hexagonal Hf1 Nb6 P4 [P-6m2]
functional: DFT (LDA)
mean density of states in a window of roughly ±0.4 eV centred on EF: 0.739 states/eV per atom